super-Cmcm indium(III) antimonide, ε_[100] = +2.4%, uniaxial by AM05 => density of states within about 0.4 eV of the Fermi energy 0.394 states/eV per atom